First-principles data

| Compound | Space group | Method | Result |
|---|---|---|---|
| cubic MnCoRuGe | F-43m, #216 | r2SCAN | 3d orbital population per Mn atom (occupied states) 5.6; Mn 3d-band center vs. EF (occupied states) -2.94 eV; 3d orbital population per Co atom (occupied states) 7.9; Co 3d-band center vs. EF (occupied states) -2.36 eV; 4d orbital population per Ru atom (occupied states) 7.6; Ru 4d-band center vs. EF (occupied states) -2.99 eV |
| Ca2Rh3Sb | R-3m | r2SCAN | 4d orbital population per Rh atom (occupied states) 8.7; Rh 4d-band center vs. EF (occupied states) -2.08 eV; 5s orbital population per Sb atom (occupied states) 1.5; Sb 5s-band center vs. EF (occupied states) -10.57 eV; 5p orbital population per Sb atom (occupied states) 3.7; Sb 5p-band center vs. EF (occupied states) -4.10 eV |
| monoclinic FeAu2 | C2/m, #12 | r2SCAN | 3d orbital population per Fe atom (occupied states) 6.6; Fe 3d-band center vs. EF (occupied states) -3.17 eV; 5d orbital population per Au atom (occupied states) 9.7; Au 5d-band center vs. EF (occupied states) -4.72 eV |
| BaAs2 | P21/c | r2SCAN+rVV10 | 5p orbital population per Ba atom (occupied states) 6.0; centre of gravity of the occupied Ba 5p states with respect to the top of the valence band -13.59 eV; 4s orbital population per As atom (occupied states) 1.7; centre of gravity of the occupied As 4s states with respect to the top of the valence band -10.55 eV; 4p orbital population per As atom (occupied states) 3.9; centre of gravity of the occupied As 4p states with respect to the top of the valence band -2.65 eV |
| orthorhombic Nb6Mo5Al | Immm, #71 | r2SCAN | 4d orbital population per Nb atom (occupied states) 4.2; Nb 4d-band center vs. EF (occupied states) -2.20 eV; 4d orbital population per Mo atom (occupied states) 5.3; Mo 4d-band center vs. EF (occupied states) -2.08 eV; 3p orbital population per Al atom (occupied states) 2.2; Al 3p-band center vs. EF (occupied states) -2.81 eV |
| orthorhombic La2NbO5 | Pnma, #62 | r2SCAN | 2p orbital population per O atom (occupied states) 4.8; O 2p-band center vs. EF (occupied states) -5.38 eV |
| hexagonal ScNi2Si | P6_3/mmc, #194 | r2SCAN | 3d orbital population per Sc atom (occupied states) 1.9; Sc 3d-band center vs. EF (occupied states) -2.24 eV; 3d orbital population per Ni atom (occupied states) 8.9; Ni 3d-band center vs. EF (occupied states) -2.17 eV; 3p orbital population per Si atom (occupied states) 3.3; Si 3p-band center vs. EF (occupied states) -3.71 eV |
| monoclinic RbCrSnO4 | Pm, #6 | r2SCAN+U | 4p orbital population per Rb atom (occupied states) 6.0; centre of gravity of the occupied Rb 4p states with respect to the top of the valence band -10.04 eV; 3d orbital population per Cr atom (occupied states) 4.1; centre of gravity of the occupied Cr 3d states with respect to the top of the valence band -1.76 eV; 5s orbital population per Sn atom (occupied states) 0.7; centre of gravity of the occupied Sn 5s states with respect to the top of the valence band -6.50 eV |
| orthorhombic CaLaMn2O6 | Pmn2_1, #31 | r2SCAN+U | 2p orbital population per O atom (occupied states) 5.0; O 2p-band center vs. EF (occupied states) -3.62 eV |
| TiCuSn4 | P4/mcc | r2SCAN | 3d orbital population per Ti atom (occupied states) 3.0; Ti 3d-band center vs. EF (occupied states) -1.49 eV; 3d orbital population per Cu atom (occupied states) 9.7; Cu 3d-band center vs. EF (occupied states) -3.50 eV; 5s orbital population per Sn atom (occupied states) 1.6; Sn 5s-band center vs. EF (occupied states) -6.99 eV |
| monoclinic MgMnV4O12 | C2, #5 | r2SCAN+U | 3d orbital population per Mn atom (occupied states) 5.1; centre of gravity of the occupied Mn 3d states with respect to the top of the valence band -2.25 eV; 3d orbital population per V atom (occupied states) 2.9; centre of gravity of the occupied V 3d states with respect to the top of the valence band -4.43 eV; 2p orbital population per O atom (occupied states) 4.8; centre of gravity of the occupied O 2p states with respect to the top of the valence band -3.46 eV |
| triclinic LiBeH3 | P-1, #2 | r2SCAN | 1s orbital population per H atom (occupied states) 1.2; centre of gravity of the occupied H 1s states with respect to the top of the valence band -2.06 eV |
| orthorhombic Ca3Zn3Ga8 | Immm, #71 | r2SCAN | 3d orbital population per Zn atom (occupied states) 10; Zn 3d-band center vs. EF (occupied states) -7.81 eV; 4s orbital population per Ga atom (occupied states) 1.2; Ga 4s-band center vs. EF (occupied states) -6.70 eV; 4p orbital population per Ga atom (occupied states) 2.6; Ga 4p-band center vs. EF (occupied states) -3.40 eV |
| orthorhombic Fe5ZnAl6 | Cmmm, #65 | r2SCAN | 3d orbital population per Fe atom (occupied states) 6.9; Fe 3d-band center vs. EF (occupied states) -2.81 eV; 3d orbital population per Zn atom (occupied states) 9.9; Zn 3d-band center vs. EF (occupied states) -8.40 eV; 3p orbital population per Al atom (occupied states) 2.5; Al 3p-band center vs. EF (occupied states) -4.48 eV |
| monoclinic FeBr2·4H2O | P2_1/c, #14 | r2SCAN+U+rVV10 | 3d orbital population per Fe atom (occupied states) 6.2; centre of gravity of the occupied Fe 3d states with respect to the top of the valence band -3.18 eV; 2p orbital population per O atom (occupied states) 5.0; centre of gravity of the occupied O 2p states with respect to the top of the valence band -5.76 eV; 1s orbital population per H atom (occupied states) 0.4; centre of gravity of the occupied H 1s states with respect to the top of the valence band -8.34 eV |
| rhombohedral KFe(CO)3(CN)3 | R-3, #148 | r2SCAN+rVV10 | 2p orbital population per O atom (occupied states) 4.4; centre of gravity of the occupied O 2p states with respect to the top of the valence band -5.77 eV; 2p orbital population per N atom (occupied states) 3.6; centre of gravity of the occupied N 2p states with respect to the top of the valence band -1.35 eV |
| monoclinic Pt3Bi2S2 | C2/m, #12 | r2SCAN | 3p orbital population per S atom (occupied states) 4.5; S 3p-band center vs. EF (occupied states) -4.47 eV |
| La2Ir2Si2C | C2/m | r2SCAN | 3p orbital population per Si atom (occupied states) 2.8; Si 3p-band center vs. EF (occupied states) -3.50 eV; 2p orbital population per C atom (occupied states) 3.1; C 2p-band center vs. EF (occupied states) -4.91 eV |
| hexagonal YNiAs | P-6m2, #187 | r2SCAN | 4p orbital population per As atom (occupied states) 4.0; As 4p-band center vs. EF (occupied states) -3.75 eV |
| monoclinic Li4MnAlO6 | C2, #5 | r2SCAN+U | 3d orbital population per Mn atom (occupied states) 4.8; Mn 3d-band center vs. EF (occupied states) -3.65 eV; 3p orbital population per Al atom (occupied states) 0.6; Al 3p-band center vs. EF (occupied states) -3.66 eV; 2p orbital population per O atom (occupied states) 5.1; O 2p-band center vs. EF (occupied states) -2.24 eV |
| tetragonal Ag2AlGeSe4 | I-4, #82 | r2SCAN+rVV10 | 4d orbital population per Ag atom (occupied states) 9.8; Ag 4d-band center vs. EF (occupied states) -4.18 eV; 3p orbital population per Al atom (occupied states) 1.7; 4s orbital population per Ge atom (occupied states) 1.7; Ge 4s-band center vs. EF (occupied states) -8.37 eV; 4p orbital population per Ge atom (occupied states) 2.0 |
| hexagonal Cu6ZnGe | P-6m2, #187 | r2SCAN | 3d orbital population per Cu atom (occupied states) 9.8; Cu 3d-band center vs. EF (occupied states) -3.39 eV; 3d orbital population per Zn atom (occupied states) 10; Zn 3d-band center vs. EF (occupied states) -7.77 eV; 4s orbital population per Ge atom (occupied states) 1.6; Ge 4s-band center vs. EF (occupied states) -9.41 eV |
| monoclinic C8H17N3O4 | P2_1, #4 | r2SCAN+rVV10 | 2p orbital population per N atom (occupied states) 3.8; centre of gravity of the occupied N 2p states with respect to the top of the valence band -5.10 eV |
| Y2Ni3ZnSi4 | P-4m2 | r2SCAN | 3p orbital population per Si atom (occupied states) 3.1; Si 3p-band center vs. EF (occupied states) -3.66 eV |
| CoPO4 | Pna21 | r2SCAN+U | 3d orbital population per Co atom (occupied states) 6.8; centre of gravity of the occupied Co 3d states with respect to the top of the valence band -4.24 eV; 3p orbital population per P atom (occupied states) 1.0; centre of gravity of the occupied P 3p states with respect to the top of the valence band -4.95 eV; 2p orbital population per O atom (occupied states) 5.1; centre of gravity of the occupied O 2p states with respect to the top of the valence band -2.76 eV |
| tetragonal ErCuAs2 | P4/nmm, #129 | r2SCAN | 5d orbital population per Er atom (occupied states) 2.2; 3d orbital population per Cu atom (occupied states) 9.7; Cu 3d-band center vs. EF (occupied states) -3.05 eV; 4s orbital population per As atom (occupied states) 1.6; As 4s-band center vs. EF (occupied states) -11.14 eV; 4p orbital population per As atom (occupied states) 3.7 |
| monoclinic SrInNbO5 | C2/c, #15 | r2SCAN | 2p orbital population per O atom (occupied states) 5.0; centre of gravity of the occupied O 2p states with respect to the top of the valence band -1.96 eV |
| orthorhombic ZrAgZn14 | Amm2, #38 | r2SCAN | 4d orbital population per Zr atom (occupied states) 4.2; Zr 4d-band center vs. EF (occupied states) -1.76 eV; 4d orbital population per Ag atom (occupied states) 9.8; Ag 4d-band center vs. EF (occupied states) -5.40 eV; 3d orbital population per Zn atom (occupied states) 10; Zn 3d-band center vs. EF (occupied states) -7.74 eV |
| rhombohedral CaLa2ZrO6 | R-3, #148 | r2SCAN | 2p orbital population per O atom (occupied states) 4.9; centre of gravity of the occupied O 2p states with respect to the top of the valence band -1.46 eV |
| trigonal TaVMoO6 | P-31c, #163 | r2SCAN+U | 2p orbital population per O atom (occupied states) 4.9; O 2p-band center vs. EF (occupied states) -4.41 eV |
| orthorhombic Ba3SrCa4 | Pmn2_1, #31 | r2SCAN | 5p orbital population per Ba atom (occupied states) 6.0; Ba 5p-band center vs. EF (occupied states) -14.51 eV |
| SrMn2B6 | Immm | r2SCAN | 3d orbital population per Mn atom (occupied states) 5.7; Mn 3d-band center vs. EF (occupied states) -2.77 eV; 2p orbital population per B atom (occupied states) 2.6; B 2p-band center vs. EF (occupied states) -4.62 eV |